Computed values

[TPSS] Zr₄HfC₂N₃ in R3̄m: DOS within ~0.2 eV of E_F = 0.242 states/eV per atom
[r2SCAN] B2 CoAl in Pm-3m, +2% biaxial strain in the (001) plane: DOS within ~0.2 eV of E_F = 0.399 states/eV per atom, average Fermi velocity = 2.752 10⁵ m/s, strain energy E_s = 10.54 meV per atom, mean biaxial stress (tension positive) = 7.368 GPa
[PW91] Co₃Ti₃Ge₂Si in P6̄2m, +1% (0001) biaxial strain (remark: doubtful: the average over energy may be far from the value at the Fermi level itself, and can even change the other way): DOS within ~0.2 eV of E_F = 0.880 states/eV per atom
[PBEsol+SOC] Rh₂YSi₂ in I4/mmm, P = 4 GPa: DOS within ~0.2 eV of E_F = 0.435 states/eV per atom
[GFN1-xTB (tight binding)] Ge₂SiC in P3m1, P = 1.5 GPa: DOS within ~0.2 eV of E_F = 0.449 states/eV per atom, average Fermi velocity = 5.319 10⁵ m/s
[r2SCAN] CoZnRb₂Cl₆ in P3̄m1: DOS within ~0.2 eV of E_F = 0.542 states/eV per atom, spin polarization around the Fermi energy = -100 %, largest local spin magnetic moment μ_spin = 2.588 μ_B
[rev-vdW-DF2] Ni₄SeTe₃ in P4mm: DOS within ~0.2 eV of E_F = 0.967 states/eV per atom
[PBEsol] ZnAgCa in C2/m, +1.5% (001) biaxial strain: DOS within ~0.2 eV of E_F = 0.557 states/eV per atom, strain energy E_s = 2.261 meV per atom, mean biaxial stress (tension positive) = 1.360 GPa
[LDA] Ge₂Ga₂Se₅ in P3̄m1: DOS within ~0.2 eV of E_F = 0.216 states/eV per atom
[PBE] In2BAs3 in P3m1, +3% biaxial strain in the (0001) plane, other dimensions held: DOS within ~0.2 eV of E_F = 0.071 states/eV per atom, mean biaxial stress (tension positive) = 3.269 GPa
[PBE] SnSi₆C₃ in Cm, P = 6 GPa: DOS within ~0.2 eV of E_F = 0.205 states/eV per atom
[PBEsol] InCuAg in Imma, lattice fixed to that of AgCuHg: DOS within ~0.2 eV of E_F = 0.306 states/eV per atom
[PBEsol] GaSbP₂ in P3m1: DOS within ~0.2 eV of E_F = 0.362 states/eV per atom
[PBE] WTaS₂Se₂ in P6̄m2, +3% (0001) biaxial strain: DOS within ~0.2 eV of E_F = 0.448 states/eV per atom
[rev-vdW-DF2] IrPtP2F2 in P3m1, at 1.5 GPa: DOS within ~0.2 eV of E_F = 0.545 states/eV per atom
[PBE] NiCoGe₂ in Pmc2₁, +1% (100) biaxial strain: DOS within ~0.2 eV of E_F = 0.397 states/eV per atom, strain energy E_s = 1.136 meV per atom, mean biaxial stress (tension positive) = 1.040 GPa
[PBE] Cu₄NbTi in F4̄3m, +3% (001) biaxial strain: DOS within ~0.2 eV of E_F = 1.644 states/eV per atom
[PBEsol] ZnMg in Pm3̄m: DOS within ~0.2 eV of E_F = 0.330 states/eV per atom, average Fermi velocity = 13.01 10⁵ m/s
[rev-vdW-DF2] TiSe₂ (titanium(IV) selenide) in P3̄m1, lattice fixed to that of HfSe₂ (remark: doubtful): DOS within ~0.2 eV of E_F = 0.263 states/eV per atom
[MS2] Ag₄AsBr in R3̄m: DOS within ~0.2 eV of E_F = 0.158 states/eV per atom
[PBE] TiNbGe2Si2 in C2, +1.5% shear strain between [100] and [010]: DOS within ~0.2 eV of E_F = 0.295 states/eV per atom, strain energy E_s = 1.067 meV per atom, σ_shear = 1.506 GPa
[r2SCAN] InCa₃ in Fm3̄m, -0.75% (111) biaxial strain: DOS within ~0.2 eV of E_F = 0.658 states/eV per atom, average Fermi velocity = 4.225 10⁵ m/s, strain energy E_s = 0.751 meV per atom, mean biaxial stress (tension positive) = -0.524 GPa
[r2SCAN] MoNaO₂ in R3̄m: DOS within ~0.2 eV of E_F = 0.256 states/eV per atom, average Fermi velocity = 6.525 10⁵ m/s
[PBEsol] Ni₆CoMn in R3̄m, P = 8 GPa: DOS within ~0.2 eV of E_F = 1.348 states/eV per atom, spin polarization around the Fermi energy = -26.53 %, largest local spin magnetic moment μ_spin = 2.983 μ_B